Q: What does DFT (LDA) give for ZnO(100) (P4_2/mnm, no. 136) (5.5 Å slab)?
A: The γ_surf is 1.01 J/m^2.

Task: estimate the DFT-PBEsol result for a neutral B self-interstitial in Al5BN6 (R3, no. 146) (48 atoms per supercell).
Answer: total magnetic moment per cell 1 μB and maximum local spin moment 0.138 μB

Task: estimate the DFT-PBEsol result for V3GeN(110) (Cmcm, no. 63) (11.5 Å slab).
Answer: γ_surf 2.56 J/m^2

Task: estimate the DFT (r2SCAN) result for Hf3Ge2(100) (P4/mbm, no. 127) (10.6 Å slab).
Answer: work function 3.88 eV

Q: What does DFT-PBE give for the (010) surface of HfZrSi2 (Pmc21) (15.7 Å film)?
A: The work function is 3.87 eV.

Q: What does MACE-MPA-0 (machine-learned potential) give for a neutral S vacancy in ZnY2S4 (Fd-3m, no. 227) (supercell size: 28 atoms, reference: pure elements)?
A: The formation enthalpy is 3.87 eV.

Q: What does DFT (r2SCAN) give for a neutral Cs vacancy in CsOs2O6 (Fd-3m) (36-atom cell) (remark: doubtful: the average over energy may be far from the value at the Fermi level itself, and can even change the other way)?
A: The DOS near E_F (about ±0.4 eV) is 0.597 states/eV per atom.

Task: estimate the DFT-PBEsol result for L12 NiFe3(111) (4.0 Å slab).
Answer: γ_surf 2.52 J/m^2

Task: estimate the HSEsol result for the (11-20) surface of GaAlNP (P3m1) (5.2 Å film).
Answer: theoretical E_g^dir 2.156 eV

Task: estimate the DFT-PBE result for WZrTe8 (P422, no. 89).
Answer: volume per atom 30.7 Å^3/atom

Task: estimate the PET-MAD-S 1.6+D3(BJ) (machine-learned potential) result for a sheet of Cu2WS2Se2 (Fmm2) (2 layers).
Answer: energy of cleavage 0.40 J/m^2

Task: estimate the DFT-PBEsol result for ordered Zr0.5Ti0.5S(110) (P4mm, no. 99) (7.4 Å slab).
Answer: theoretical E_gap 0.00 eV

Q: What does rSCAN give for substitutional As on the Se site (site 3 of 3) in ordered HfSe1.5Te0.5 (P3m1, no. 156) (1 of 12 replaced)?
A: The DOS near E_F (about ±0.4 eV) is 0.188 states/eV per atom.

Q: What does PBE+D3(BJ) give for Cd2SbPS6 (Cm, no. 8)?
A: The lattice parameter a is 6.347 Å, the lattice parameter b is 11.01 Å, the c-axis length is 6.828 Å, the crystal density is 4.159 g/cm3, the ⟨d_NN⟩ is 2.299 Å and the conventional-cell β is 107.5 deg.

Task: estimate the rev-vdW-DF2 result for Si-I(110) (d_slab = 3.8 Å, hydrogen termination).
Answer: CBM depth below vacuum 3.09 eV

Q: What does hybrid DFT (HSE06) give for a sheet of ZrSnS4 (P2/m) (2 layers)?
A: The valence band maximum below the vacuum level is 7.18 eV.

Task: estimate the DFT-PBE result for AlGaIn2O6 (Cm, no. 8).
Answer: electron effective mass 0.22 m_0

Task: estimate the DFT-PBEsol result for substitutional Zr on the Hf site in ordered Hf0.25Ti0.75N (R-3m, no. 166) (1 of 4 replaced).
Answer: lattice parameter a 3.037 Å, c-axis length 29.61 Å, average distance from the dopant site to its 6 nearest neighbors 2.228 Å and relative variation of the volume per atom 0.215 %

Q: What does DFT (r2SCAN) give for Co2FeMn(110) (P4mm, no. 99) (6.9 Å slab)?
A: The DOS near E_F (about ±0.2 eV) is 0.662 states/eV per atom, the spin polarization near the Fermi level is -48.42 % and the maximum local spin moment is 3.840 μB.

Task: estimate the DFT-PBE result for a two-dimensional structure of ZrHf2S5Se (Cm, no. 8) (1L nanosheet).
Answer: CBM depth below vacuum 5.30 eV

Q: What does DFT (r2SCAN) give for ordered Sc0.25Al0.75N (Pm-3m, no. 221) (remark: doubtful: it includes the strain energy of another functional's geometry)?
A: The energy relative to the composition-weighted average of ScN and AlN in their Fm-3m forms is 178.3 meV atom⁻¹.

Task: estimate the optB88-vdW result for ZnSiN2(11-20) (P3m1, no. 156) (6.1 Å slab).
Answer: γ_surf 1.23 J/m^2

Task: estimate the BLYP result for alpha-Ta(110) (11.6 Å slab).
Answer: DOS near E_F (about ±0.2 eV) 1.456 states/eV per atom

Q: What does hybrid DFT (HSE06) give for InTlS2-II(11-20) (R-3m, no. 166) (3.8 Å slab)?
A: The CBM depth below vacuum is 3.76 eV.